Computed values

C₅FeS₅ (C2/c) by r2SCAN+rVV10 -> shortest bond length from Fe to its first coordination sphere 1.768 Å, longest Fe bond length in the first coordination shell 1.787 Å